crystal  case  functional  remark  result
single Fe atom on free-standing monolayer 1H-TaS2 with a single Ta vacancy  adsorption minimum, periodically repeated 47-atom sheet  rev-vdW-DF2  -  work function on the side with the atom 6.07 eV
PF2(a) → PF(a) + F(a) on the Co(0001) facet  -  rev-vdW-DF2  this method missed its lab check  activation energy from the adsorbed reactant 0.74 eV